First-principles data

Q: What does DFT (r2SCAN) give for cleavage on the (001) plane of NiAl3 (Pnma) (cementite-type structure, axes c < a < b, cut between atomic planes 1.10 Å apart, with Al outermost on both sides) (remark: not checked against measurements)?
A: The relaxed cleavage energy (sum over both faces, 1×1 cell) is 2.92 J/m^2, the rigid decohesion energy (sum over both surfaces, no relaxation) is 3.20 J/m^2, the critical cleavage stress σ_c for rigid separation is 21.4 GPa, the critical opening δ_c at peak cohesive stress is 0.54 angstrom and the rigid W_sep per broken bond is 0.48 eV.

Q: What does PBEsol on rescaled r2SCAN geometries give for cleavage on the (101) plane of ZrO2 (P4_2/nmc) (tetragonal structure, reconstructed O-terminated surfaces on both sides in a 3.60 × 12.70 Å cell, cut between planes spaced 1.17 Å) (remark: not checked against measurements)?
A: The work of cleavage into two relaxed surfaces with the energetically most favourable structure found at the r2SCAN level is 2.31 J/m^2.

Q: What does HSE06 on r2SCAN geometries give for cleavage on the (110) plane of AlSb (F-43m) (cleaved between atomic layers 2.18 Å apart, each surface terminated by both Al and Sb) (remark: not checked against measurements)?
A: The relaxed cleavage energy (sum over both faces, 1×1 cell) is 1.252 J/m^2.

Q: What does DFT (r2SCAN) give for cleavage through a sheet of Pb on Ir sites in the (111) plane of Ir (Fm-3m) (Γ_Pb = 3.91 nm⁻² (1 per 4 primitive 2D cells), cell charge q = 0, cleaved between atomic planes spaced by 2.22 Å) (remark: not checked against measurements)?
A: The relaxed work of separation W_sep (both surfaces combined) is 2.97 J/m^2.